Measurements on SnO (P4/nmm) find an electron affinity of 3.8 eV (printed film about 4 nm thick, UPS).
Task: estimate the vdW-DF-cx result for a 2D form of alpha-tin(II) oxide (layer count 3).
Answer: electron affinity 3.67 eV